First-principles data

monoclinic Al6 As1 Ga2 N4 Sb3 (Cm) by HSE06 hybrid DFT => DOS within ~0.4 eV of E_F 0.168 states/eV per atom